Simulation summary

When the reaction O-H* + SiI4 → O-SiI3* + HI (first ligand exchange) on (101)-oriented alpha-cristobalite SiO2 with a silanol number of 4.9 OH/nm2 (all single silanols) (1.63 nm² cell) is calculated with transition-state theory on HSE06-D3(BJ)//r2SCAN+rVV10 with a CCSD(T) cluster correction (remark: r2SCAN+rVV10 missed its lab check on barriers), the decadic logarithm of the unimolecular rate constant (s⁻¹) for reaction of the adsorbed complex at 300 °C is 1.7 and the decadic logarithm of the unimolecular rate constant (s⁻¹) for reaction of the adsorbed complex at 400 °C is 3.3.